Calculations on ZrI2Cl (space group Cmcm, No. 63) with r2SCAN+rVV10 yield a formation energy of -1.44 eV atom⁻¹. With r2SCAN meta-GGA, we obtain for PbBiO2Cl (space group P4/mmm) a formation energy of -1.42 eV atom⁻¹. With DFT (PBEsol), we obtain for LaThPt2Si2 (space group P-6m2) a formation energy of -1.13 eV atom⁻¹. With r2SCAN meta-GGA, we obtain for CaAlSnN3 (space group R3m) a formation energy of -0.85 eV atom⁻¹. With r2SCAN meta-GGA, we obtain for Ag2Mo3O9(SeO3) (space group P21/c, No. 14) a formation energy of -1.56 eV atom⁻¹. With r2SCAN+rVV10, we obtain for CsRbSn2Bi2 (space group P-6m2) a formation energy of -0.36 eV atom⁻¹. With r2SCAN+rVV10, we obtain for K2Na2Se3S3 (space group P1, No. 1) a formation energy of -0.86 eV atom⁻¹. With r2SCAN+rVV10, we obtain for CsGaSbBr7 (space group Cm) a formation energy of -1.09 eV atom⁻¹.